1. H6LiRb2Y in Fm-3m: DFT (PBE) formation energy -0.3 eV/atom
2. Hg in P6_3/mmc, no spin: DFT (r2SCAN) formation energy 0.0 eV/atom
3. F7RbW in R3: DFT (r2SCAN) formation energy -3.0 eV/atom
4. BrCaI in Pnma: r2SCAN+rVV10 formation energy -2.1 eV/atom
5. AlBCu2Se4 in I-4: DFT (r2SCAN) formation energy -0.5 eV/atom
6. AuCdCsS2 in Cmme: DFT (PBE) formation energy -0.7 eV/atom
7. Li2PbGeS4 in I-42m: r2SCANh formation energy -1.0 eV/atom
8. Co2PV3 in Fd-3m: DFT (r2SCAN) formation energy -0.4 eV/atom
9. CaMo2O7 in Cmc2_1: r2SCAN+U formation energy -2.2 eV/atom
10. Co4Ga2WZr in P4/mmm: DFT (r2SCAN) formation energy -0.3 eV/atom
11. Bi2ClInS4 in C2/m: r2SCAN+rVV10 formation energy -0.7 eV/atom
12. I4Mg3O in Ima2: DFT (PBE) formation energy -1.4 eV/atom
13. Cs2F9Tl7 in P3: DFT (r2SCAN) formation energy -2.1 eV/atom
14. Cs2GeI6Sn in Fm-3m: r2SCAN+rVV10 formation energy -1.0 eV/atom
15. AsN2Th2 in P-3m1: DFT (r2SCAN) formation energy -1.7 eV/atom
16. H6OSi2 in I4_1md: DFT (PBE) formation energy -0.4 eV/atom